DFT results

We ran r2SCAN+D4 on GeSiSe3 in C2/m and found that its density is 4.40 g/cm³ and its energy above competing phases is 59 meV/atom.
We ran r2SCAN meta-GGA on Nb16Co16AlGe12Si3 in I-43m and found that its density is 7.81 g/cm³, its energy above competing phases is 38 meV/atom, its cohesive energy is 5.56 eV/atom and its states at Fermi level is 0.27 per eV per atom.
When Gd3SbO7 in Cmcm is calculated with r2SCAN meta-GGA, the density is 7.77 g/cm³, the energy above competing phases is -62 meV/atom and the cohesive energy is 6.29 eV/atom.
We ran DFT (PBEsol) on TiNbAl2 in I4/mmm and found that its density is 5.05 g/cm³, its energy above competing phases is -5 meV/atom and its states at Fermi level is 0.76 per eV per atom.
We ran vdW-DF-cx on BiSbSe2S2 in Cmc2_1 and found that its density is 6.08 g/cm³ and its energy above competing phases is 20 meV/atom.
When Hf6C5 in C2/m (ISPIN = 1) is calculated with r2SCAN meta-GGA, the density is 12.51 g/cm³, the cohesive energy is 7.97 eV/atom and the states at Fermi level is 0.206 per eV per atom.
We ran r2SCAN meta-GGA on NiPdSi in Pnma and found that its density is 8.59 g/cm³, its energy above competing phases is 22 meV/atom, its cohesive energy is 5.10 eV/atom and its states at Fermi level is 0.20 per eV per atom.
We ran r2SCAN meta-GGA on AgCu2TaTe2Se2 in Cmm2 and found that its density is 6.44 g/cm³, its energy above competing phases is 7 meV/atom and its cohesive energy is 3.96 eV/atom.
We ran r2SCAN meta-GGA on KNbTe2 in P63/mmc and found that its density is 5.67 g/cm³, its energy above competing phases is 58 meV/atom and its cohesive energy is 3.74 eV/atom.
We ran r2SCAN+rVV10 on Y4O4NI in P-3m1 and found that its density is 5.57 g/cm³, its energy above competing phases is 135 meV/atom and its cohesive energy is 6.65 eV/atom.
We ran r2SCAN meta-GGA on Cu3Zr8N8S6 in R-3m and found that its density is 5.52 g/cm³, its energy above competing phases is 39 meV/atom, its cohesive energy is 6.13 eV/atom and its states at Fermi level is 0.25 per eV per atom.
We ran r2SCAN meta-GGA on YCoAl2 in Cmcm and found that its density is 4.75 g/cm³, its energy above competing phases is 15 meV/atom, its cohesive energy is 4.50 eV/atom and its states at Fermi level is 0.73 per eV per atom.
We ran r2SCAN meta-GGA on Li2Al2W3TeO16 in Cmm2 and found that its density is 6.75 g/cm³, its energy above competing phases is 70 meV/atom and its cohesive energy is 5.72 eV/atom.
We ran r2SCAN+rVV10 on SrPbCdF6 in P-3m1 and found that its density is 6.30 g/cm³, its energy above competing phases is 20 meV/atom and its cohesive energy is 4.41 eV/atom.
When Na4Mo3As3H in P6_3/m is calculated with r2SCAN+rVV10, the density is 4.70 g/cm³, the energy above competing phases is 60 meV/atom and the cohesive energy is 3.42 eV/atom.
Experiment gives H2Si2O3 (R-3) a density of 1.88 g/cm³ (293 K). We ran r2SCAN+D4 on hydridosilsesquioxane (H2Si2O3) in Ccc2 and found that its density is 1.92 g/cm³ and its energy above competing phases is 34 meV/atom.
When BiThO in P4/nmm is calculated with r2SCAN+rVV10, the density is 11.37 g/cm³, the energy above competing phases is 140 meV/atom, the cohesive energy is 6.25 eV/atom and the states at Fermi level is 0.52 per eV per atom.
When Ag10GaAl5F28 in P4/m is calculated with r2SCAN+rVV10, the density is 5.55 g/cm³, the energy above competing phases is 7 meV/atom and the cohesive energy is 4.37 eV/atom.
We ran r2SCAN+rVV10 on Li2Ca6Mg3ZrS12 in C2/m and found that its density is 2.76 g/cm³, its energy above competing phases is 34 meV/atom and its cohesive energy is 4.77 eV/atom.
We ran r2SCAN+rVV10 on CdBeTe2 in Cc and found that its density is 5.63 g/cm³, its energy above competing phases is 18 meV/atom and its cohesive energy is 3.03 eV/atom.
We ran r2SCAN+U on Bi7Ni4AsO24 in Cmme and found that its density is 8.16 g/cm³ and its states at Fermi level is 0.019 per eV per atom.
When CaY2Th4Se12 in P-31m is calculated with r2SCAN+rVV10, the density is 5.71 g/cm³, the energy above competing phases is 111 meV/atom and the cohesive energy is 5.62 eV/atom.
We ran r2SCAN meta-GGA on Li2AgNbSi4O12 in P21 and found that its density is 3.79 g/cm³, its energy above competing phases is 27 meV/atom and its cohesive energy is 5.94 eV/atom.
When V9S11 in C2/m is calculated with r2SCAN meta-GGA, the density is 3.77 g/cm³, the energy above competing phases is 84 meV/atom and the cohesive energy is 4.95 eV/atom.
We ran r2SCAN meta-GGA on Sc3Mn18Sn19 in P6/mmm and found that its density is 7.08 g/cm³, its energy above competing phases is 63 meV/atom, its cohesive energy is 3.39 eV/atom and its states at Fermi level is 0.61 per eV per atom.
We ran r2SCAN meta-GGA on Y2NiAg2 in I4/mmm and found that its density is 7.35 g/cm³, its energy above competing phases is 55 meV/atom, its cohesive energy is 4.01 eV/atom and its states at Fermi level is 0.54 per eV per atom.
When Ba2In2Se5 in Pna2_1 is calculated with r2SCAN+rVV10, the density is 5.19 g/cm³, the energy above competing phases is 40 meV/atom and the cohesive energy is 4.06 eV/atom.
We ran r2SCAN meta-GGA on Cr2NbO6 in P4_2/mnm and found that its density is 5.23 g/cm³, its energy above competing phases is 17 meV/atom, its cohesive energy is 5.91 eV/atom and its states at Fermi level is 0.22 per eV per atom.
When Pd5Au4Sn in Cmmm is calculated with r2SCAN meta-GGA, the density is 14.57 g/cm³, the energy above competing phases is 10 meV/atom, the cohesive energy is 3.98 eV/atom and the states at Fermi level is 0.28 per eV per atom.
When pyrochlore neodymium iridate is calculated with DFT (PBEsol), the density is 9.44 g/cm³, the energy above competing phases is -1 meV/atom and the states at Fermi level is 0.54 per eV per atom.
When Pb2Mg31Zr15O64 in Pm is calculated with r2SCAN meta-GGA, the density is 4.04 g/cm³, the energy above competing phases is 114 meV/atom and the cohesive energy is 5.99 eV/atom.
When In2GeTe in P-4m2 is calculated with r2SCAN+rVV10, the density is 5.55 g/cm³, the energy above competing phases is 18 meV/atom and the cohesive energy is 3.17 eV/atom.